[ReO3(C2H4O2)(OH)] in aqueous solution, distorted trigonal bipyramidal, singlet, ligand bound by 1 carboxyl O, protonated at carboxyl O; ligand, in any protonation state: acetate by ωB97M-V/SMD//B3LYP-D4 with no outer waters -> partial charge on Re from IAO population analysis 2.25 e, IAO charge on the ethanoate ligand 0.11 e, net charge of the coordinated OH group in the intrinsic atomic orbital basis -0.36 e, average net charge per oxo ligand from IAO population analysis -0.66 e, IAO charge on the most positive H 0.435 e
[ReO3(C2H4NO2)(H2O)] in aqueous solution, distorted octahedral, singlet, ligand bound by 1 amine N and 1 carboxyl O; ligand, in any protonation state: glycinate by ωB97M-V/SMD//B3LYP-D4 with no outer waters -> partial charge on Re from IAO population analysis 2.17 e, total IAO charge on the glycinate ligand -0.36 e, average net charge per oxo ligand from IAO population analysis -0.65 e, IAO charge on the water ligand 0.15 e, IAO charge on the most positive H 0.442 e